DFT results

| formula | symmetry | case | method | remark | result |
|---|---|---|---|---|---|
| TiN(111) with a full O layer on the sites of the next N layer and one third of the O terminated by H, versus amorphous HfO₂ (6.7 OH/nm²) | - | initial uptake of MoO2Cl2 after the inhibitor butylphosphonic acid (100 Pa; a full layer wherever it stays), precursor partial pressure 10 Pa | transition-state theory on optB88-vdW//r²SCAN+rVV10 (no better than guessing on published processes) | r2SCAN+rVV10 missed its lab check on sticking probabilities; first steps on ideal surfaces, not a film's selectivity; one patch of a glass that a learned potential made; the limits are for a further step that takes 1 s or no time; this approach missed its lab check on selectivity; uptake on HfO2 is rough; uptake on oxidised TiN is rough | lower limit of log10(uptake rate on oxidized TiN / uptake rate on HfO₂) at 250 °C 4.4; lower limit of log10(uptake rate on oxidized TiN / uptake rate on HfO₂) at 400 °C 3.4; lower limit of log10(uptake rate on oxidized TiN / uptake rate on HfO₂) at 550 °C 2.8; upper limit of log10 of the uptake rate on oxidized TiN over that on HfO₂ at 250 °C 5.6; upper limit of log10 of the uptake rate on oxidized TiN over that on HfO₂ at 400 °C 5.4; upper limit of log10 of the uptake rate on oxidized TiN over that on HfO₂ at 550 °C 5.2 |
| SiF₄ adsorbed on a β-Si₃N₄(0001) surface terminated with 6.0 OH nm⁻² and 6.0 NH nm⁻² | - | coverage 0.67 × 10¹⁴ cm⁻², molecular state | r²SCAN+rVV10 | the surface is metastable, as it has a lower form | sum of the net atomic Bader charges over the adsorbate -0.02 e; vacuum level shift upon adsorption -0.05 eV |
| an isolated pair of neutral B and Ba atoms | - | lowest electronic state found | scalar-relativistic r²SCAN | - | energy of the next electron configuration found above the lowest at 1.4 Å separation 0.14 eV; energy of the next electron configuration found above the lowest at 1.5 Å separation 0.49 eV; energy of the next electron configuration found above the lowest at 1.6 Å separation 0.76 eV; energy of the next electron configuration found above the lowest at 1.8 Å separation 0.30 eV; energy of the next electron configuration found above the lowest at 2 Å separation 0.12 eV; energy of the next electron configuration found above the lowest at 2.2 Å separation 0.55 eV |
| amorphous In-Ga-Zn oxide (In:Ga:Zn = 2:2:1) | - | Ga atom (bonded to 4 O; 2.49 Å from the defect) at interstitial H (charge +1; as a hydroxyl; nearest metals Ga at 2.3 Å, Ga at 2.5 Å, Ga at 2.5 Å, In at 2.6 Å and Zn at 3.0 Å) | DFT-r2SCAN | such values missed their lab check; a learned potential made the glass | gallium-71 quadrupolar coupling C_Q 12.1 MHz; EFG asymmetry parameter η 0.52 |
| the gas-phase dissociative electron attachment e⁻ + GeF4 → GeF3⁻ + F | - | - | r²SCAN-D4//ωB97X-D3(BJ) | not checked against measurements | 0 K thermochemical limit for the reaction 1.55 eV |
| a free-standing (11-20) film of 10 cation layers cut from wurtzite (P63mc) ZnO | - | with 1 × (O replaced by 2 F) on each face per 29 Å² cell | r²SCAN+rVV10 | not checked against measurements | out-of-plane distance between metal-ion layers 1 and 2, numbered from each free surface and averaged over the two 1.679 Å; out-of-plane distance between metal-ion layers 2 and 3, numbered from each free surface and averaged over the two 1.569 Å; out-of-plane distance between metal-ion layers 3 and 4, numbered from each free surface and averaged over the two 1.644 Å; out-of-plane distance between metal-ion layers 4 and 5, numbered from each free surface and averaged over the two 1.599 Å; out-of-plane distance between metal-ion layers 5 and 6, numbered from each free surface and averaged over the two 1.629 Å |
| amorphous HfO₂ with 6.7 OH per 100 Å² of surface | - | reaction O-H* + Hf(OtBu)4 → O-Hf(OtBu)3* + tBuOH (Hf(OtBu)4 = tetrakis(tert-butoxo)hafnium) at a full inhibitor layer of acetic acid (bound by AcOH + OH* → C2H3O2* + H2O; 6.7 per nm²), less one molecule per cell,, 1.19 nm² supercell, gas pressure 10 Pa | transition-state theory on rev-vdW-DF2//r²SCAN+rVV10 | not checked against measurements; a higher saddle may lie on the way; a surface atom is drawn up, over an unknown barrier; an unconfirmed saddle; crowded by its periodic images; one patch of a glass that a learned potential made; with estimated vibrations | Arrhenius activation energy for reaction from the adsorbed state (250 °C) 1.38 eV; log10 of the first-order rate constant for reaction of the adsorbed species, in s⁻¹, at 250 °C -0.2 |
| TiN | - | Nb_Ti center | RPBE | not checked against measurements | defect relaxation volume 2.7 Å³; biaxial strain coefficient of the formation energy, (001) plane, tensile strain positive -67 meV/%; dE_f/dε (uniaxial stress ∥ [100], tensile ε > 0) -27 meV/% |
| Ir(111) with a quarter monolayer of O adsorbed at fcc hollows in a (2×2) pattern | - | surface O atom (bonded to 3 Ir, and to Hf of the adsorbate; 0.1 Å above the adsorbate-free surface's top heavy atom) beside intact adsorbed HfCl4, adsorbed at an areal density of 0.98/nm² | r²SCAN+rVV10 | - | d(O–Ir) 2.13 Å; O–Hf bond length to the adsorbate 2.12 Å |
| AlN(0001), with NH2 on three in four of the top Al atoms and NH3 on the rest | - | reaction N-H* + Ru(tmm)(CO)3 → N-Ru(CO)3(tmm·H)* (with one of the surface's NH2 pulled off it and onto the Ru in the product's settled form, so that the unit has no bond to the surface; Ru(tmm)(CO)3 = tricarbonyl(trimethylenemethane)ruthenium), 1.00 nm² cell, gas at 10 Pa | transition-state theory on HSE06-D3(BJ)//r²SCAN+rVV10 | r2SCAN+rVV10 missed its lab check on sticking probabilities; a lower path may exist; other bonds change too; the polar slab has an unscreened field; with estimated vibrations | log10 of the first-order rate constant for reaction of the adsorbed species, in s⁻¹, at 250 °C -12.0 |
| CuInP2S6-type monolayer of CuInP2S6 at the transition state of uniform reversal with its dipole like the polar form's | - | the polar form is taken with its dipole pointing up, in an applied vertical field D/ε0, positive upward, atoms held fixed | DFT-PBEsol | not checked against measurements | energy relative to its polar form at 2 V/nm 230.06 meV per 10-atom cell |
| O-vacancy defect near the interface between Si₄O₅N₂ and Si(001) | - | 0.3 Å into the amorphous Si4O5N2 from interface 1, total charge 0, reaction: Si-Si + H2 → Si-H + H-Si | HISS + transition-state theory with a kT/h prefactor | one path at one site in one model; not checked against measurements | lg(k_f/s⁻¹), ZPE-corrected, at 125 °C -5.9; lg(k_f/s⁻¹), ZPE-corrected, at 400 °C 2.0; log10 of the reverse-reaction rate per second with zero-point vibrational energy correction, 125 °C -18.0; log10 of the reverse-reaction rate per second with zero-point vibrational energy correction, 400 °C -5.1 |
| O + Os system (two neutral atoms in free space) | - | CM-frame energies, classical scattering off the repulsive wall of the lowest electronic state found | scalar-relativistic LDA | not checked against measurements | cross section for momentum transfer at an energy of 100 eV 2.66 Å²; cross section for momentum transfer at an energy of 300 eV 1.72 Å²; cross section for momentum transfer at an energy of 1000 eV 0.929 Å²; cross section for momentum transfer at an energy of 3000 eV 0.454 Å² |
| wurtzite GaN with 25% Nd on the cation sublattice | - | no applied stress, one SQS realization with cell contents Ga₃₆Nd₁₂N₄₈ | DFT-r2SCAN | not checked against measurements | electromechanical coupling factor kt² 3.4 % |
| bulk CuCl2 | C2/m | etch reaction CuCl2(s) + 2 NMe3(g) → CuCl2(NMe3)2(g) | RPBE//r²SCAN+rVV10 | only r2SCAN+rVV10 has a lab check's verdict | overall reaction energy per removed atom -0.51 eV |
| Mo(PhEt)2 adsorbed on Mo(110) precovered with 4.6 CN per nm² | - | 1.75 nm² cell, PhEt: ethylbenzene | rev-vdW-DF2 | - | Bader net charge Q_ads -0.22 e; ΔWF on adsorption -1.26 eV; ω_max of the adsorbate (harmonic) 3098 cm⁻¹ |
| tetragonal (P42/nmc) HfO2 with Ge on 18.8% of the cation sites | - | stress-free, one quasi-random Hf26Ge6O64 cell | r²SCAN+rVV10 | this method missed its lab check; the monoclinic phase is strongly distorted; the tetragonal cell is distorted, and is tetragonal only on average | energy referenced to the monoclinic P2_1/c phase 8.7 meV per formula unit |
| Ni(CH₂CHCH₂)₂(a) → Ni(CH₂CHCH₂)(a) + CH₂CHCH₂(a), NiAl(110), Al/Ni termination | - | - | harmonic transition-state theory on RPBE//rev-vdW-DF2 | - | 300 °C reverse rate constant per site at unit coverages, log10(k/s⁻¹) 6.1; log10 of the reaction probability per gas-surface collision at 300 °C -9.8 |
| gaseous hexafluoroacetylacetone (enol) (Hhfac) | - | F atom (bonded to C; F-C 1.34 Å; one of 3 alike), free molecule | r²SCAN on r²SCAN+rVV10 geometries | - | net Bader charge of the fluorine atom in the ground state -0.65 e; Bader atomic charge q(F) in the core-hole final state, hole charge counted 0.08 e; full span of initial-state F 1s XPS shifts within the set of like atoms (highest − lowest) 0.12 eV |
| initially bare anatase TiO2(101), after adsorbing 0.9 HCl per nm² | - | reaction HCl(g) → HCl(surface, split or whole), 1.16 nm² cell | HSE06//r²SCAN+rVV10 | not checked against measurements | mean differential reaction energy over the range from zero to this coverage -0.79 eV |
| (415̄2)-twin boundary in WC-prototype MoP | - | - | DFT-PBEsol | not checked against measurements | interfacial energy of the grain boundary 1.919 J m⁻² |
| Al_4 cluster on the clean W-terminated WC(0001) surface | - | lowest-energy isomer identified, without surface reaction | RPBE | the same calculation in r2SCAN+rVV10 missed its lab check; a larger cell may hold a lower, longer shape | E_b = [n E_adatom/slab − E_cluster/slab − (n − 1) E_slab]/n 0.81 eV; ΔE for detaching one adatom to infinite separation on the surface 0.90 eV; energy per atom relative to the bulk metal -0.43 eV; per-atom atomization energy of the supported cluster, to free atoms and the bare surface 3.59 eV; reaction energy for dissociation into adsorbed fragments of 2 and 2 atoms 1.54 eV |
| neutral complex [Ni(C₅H₇NO₄)(H₂O)₃] in water | - | octahedral, triplet, ligand bound by 1 amine N and 2 carboxyl O; ligand, in any protonation state: L-glutamate | ωB97M-V/SMD//B3LYP-D4 with no outer waters | - | HOMO energy -9.475 eV; LUMO energy (may be a diffuse state) 0.633 eV; continuum solvation energy -227.3 kJ mol⁻¹; dipole moment 15.34 D |
| elementary step Si(CH₃)₂(OC(CH₃)(CHC(CH₃)(O)))* → Si(CH₃)₂* + acac* over Co(0001) | - | acac: acetylacetonate | optB88-vdW//rev-vdW-DF2 | the same calculation in rev-vdW-DF2 missed its lab check | E_a from the adsorbed reactant 0.81 eV |